Simulation summary

Hg8S in P-62m by r2SCAN+rVV10 => net magnetization 0.00 Bohr magnetons per atom
rhombohedral ScTe2Y in R-3m by DFT (r2SCAN) => net magnetization 0.00 Bohr magnetons per atom